Simulation summary

[r2SCAN+rVV10] YTe5 (Cmcm): atomic volume = 31.5 A^3/atom
[DFT-PBEsol] As1 B1 S4 (No. 82): net magnetization = 0.00 μB per atom
[DFT-r2SCAN] Cd1 Sc1 Zr1 (No. 107): atomic volume = 22.5 A^3/atom
[DFT-r2SCAN] Au2 Li1 P1 S4 (No. 23): high-frequency dielectric constant = 6.69
[DFT-r2SCAN] Ca2 H6 Rh1 (No. 123): ΔE vs. competing phases = -3 meV per atom
[DFT-r2SCAN] Ba3 Ge4 (No. 71): net magnetization = 0.00 μB per atom
[DFT-HSE06] F2 Mo1 O6 Zr2 (No. 35): theoretical minimum direct band gap = 3.01 eV
[r2SCAN+D4] Br1 I1 N2 Ti2 (No. 63): ΔE_f = -1.51 eV/atom
[r2SCAN+rVV10] Cd2 I1 Sb1 (No. 92): highest hole effective mass in any crystal direction = 3.11 m₀, separation ΔE between the top valence band and the next lower band at the hole band edge = 0.20 eV, minimum CB to CB+1 separation ΔE_min around the CBM = 0.98 eV, smallest energy separation to the next band among states near the valence band maximum = 0.09 eV, splitting between the spin-up and spin-down conduction band minima = 0.00 eV, magnitude of the exchange splitting of the valence band edge = 0.00 eV
[DFT-r2SCAN] H1 Li2 N1 (No. 62): atomic volume = 8.3 A^3/atom
[DFT-r2SCAN] Al2UO6 (P-31m), temperature: 300: Γ_4ph/Γ_total of heat-carrying phonons at room temperature (r2SCAN, BTE) = 2 %, phonon mean free path at 50% cumulative lattice thermal conductivity at room temperature (BTE, r2SCAN) = 66.7 nm
[DFT-HSE06] LaBiO2Te (C2/m): theoretical electronic band gap = 1.77 eV
[r2SCAN+rVV10] Cu1 Te1 (No. 216): ω_p,mid/ω_p,max (principal values) = 1
[r2SCAN+rVV10] H2 O3 V1 (No. 38): atomic volume = 8.3 A^3/atom
[Boltzmann equation in r2SCAN+rVV10] rhombohedral Bi2Te3 (R-3m), temperature: 300: mean phonon thermal conductivity κ_ph at room temperature calculated using r2SCAN with van der Waals corrections = 1.73 W/(m K); vs expt.: thermal conductivity = 3 W/(m K) (trigonal, polycrystal, 298 K)
[DFT (LDA)] MoCrB2 (I41md): reflectivity at 58.4 nm (TDDFT) = 35.6 %, reflectivity at 30.4 nm (TDDFT) = 1.2 %, TD-DFT optical penetration depth δ_p at λ = 58.4 nm = 6.3 nm, TD-DFT optical penetration depth δ_p at λ = 30.4 nm = 13.2 nm